First-principles data

Crystal & Space group & Case & Theory & Remark & Result \\
\hline
gallium arsenide (GaAs) & P6$_{3}$/mmc & - & DFT-PBE & - & density of states N(E) averaged over approximately E$_{F}$ ± 0.4 eV 0.466 states/eV per atom \\
TiNbSi$_{4}$ & F222 & Zr substitutional on Ti (ZrTi), dopant: Zr, 16.7% & DFT (LDA) & - & density of states N(E) averaged over approximately E$_{F}$ ± 0.4 eV 0.281 states/eV per atom \\
BaSrRu$_{2}$O$_{6}$ & Amm2 & neutral interstitial Ru (Ru$_{i}$), 30-atom simulation cell & DFT-PBE & - & density of states N(E) averaged over approximately E$_{F}$ ± 0.4 eV 0.442 states/eV per atom \\
Al$_{3}$Ni$_{2}$ & R-3m & - & DFT (r2SCAN) & - & density of states N(E) averaged over approximately E$_{F}$ ± 0.4 eV 0.631 states/eV per atom \\
TiPtSe$_{4}$ & P-3m1 & As substitutional on Se (AsSe) (next to 3 Ti), substitution level 1/16 & rev-vdW-DF2 & - & density of states N(E) averaged over approximately E$_{F}$ ± 0.4 eV 0.265 states/eV per atom \\
Ni2PAs & P3m1 & - & DFT (LDA) & - & density of states N(E) averaged over approximately E$_{F}$ ± 0.4 eV 0.552 states/eV per atom \\
ThRu$_{2}$B$_{2}$ & Fddd & - & TPSS & - & density of states N(E) averaged over approximately E$_{F}$ ± 0.4 eV 0.359 states/eV per atom \\
VNiSi & F-43m & neutral interstitial Ni (Ni$_{i}$), 24-atom simulation cell & DFT-PBEsol & doubtful & density of states N(E) averaged over approximately E$_{F}$ ± 0.4 eV 0.996 states/eV per atom; degree of spin polarisation around E$_{F}$ 49.69 % \\
HfTi$_{2}$N$_{3}$ & P-3m1 & - & DFT-PBEsol & - & density of states N(E) averaged over approximately E$_{F}$ ± 0.4 eV 0.376 states/eV per atom \\
ε-ditungsten carbide & - & - & SCAN & - & density of states N(E) averaged over approximately E$_{F}$ ± 0.4 eV 0.536 states/eV per atom \\
Ag$_{6}$InSn & P4/mmm & - & DFT (LDA) & doubtful & density of states N(E) averaged over approximately E$_{F}$ ± 0.4 eV 0.264 states/eV per atom \\
InNa$_{3}$O$_{2}$ & Pmmm & Pb substitutional on In (PbIn), substitution level 1/4 & DFT (LDA) & - & density of states N(E) averaged over approximately E$_{F}$ ± 0.4 eV 0.237 states/eV per atom \\
Ta2CrV2N5 & P3m1 & C substituting for N (site 4 of 5), 20% C & DFT (r2SCAN) & - & density of states N(E) averaged over approximately E$_{F}$ ± 0.4 eV 0.401 states/eV per atom \\
CuSn3O4 & P4mm & Al substituting for Sn (site 1 of 3), 16.7% Al & rev-vdW-DF2 & - & density of states N(E) averaged over approximately E$_{F}$ ± 0.4 eV 0.129 states/eV per atom \\
WMoN2 & P3m1 & under +1% of biaxial strain in the (0001) plane & optB88-vdW & - & density of states N(E) averaged over approximately E$_{F}$ ± 0.4 eV 0.587 states/eV per atom \\
NaBi & P4/mmm & neutral antisite Na on the Bi sublattice (NaBi), 32-atom simulation cell & DFT-PBEsol & - & density of states N(E) averaged over approximately E$_{F}$ ± 0.4 eV 0.386 states/eV per atom \\